Computed values

PdPtGe in F-43m was studied in RPA@r2SCAN, where its energy of formation equals -0.40 eV per atom. La$_{2}$Y$_{2}$O$_{4}$TeSe in Amm2 (-2% biaxial strain in the (001) plane) was studied in LC-ωPBE, where its computed smallest direct gap equals 7.649 eV.